DFT results

Q: What does r2SCAN + SOC give for Sr3MnSi2O8 (space group P-3m1)?
A: The MAE per unit volume is 0.0085 MJ/m³ and the E_MCA is 0.0098 meV per magnetic atom.